First-principles data

crystal; space group; theory; formation energy [eV atom⁻¹]
Al5Si; P-62m; rev-vdW-DF2; 0.11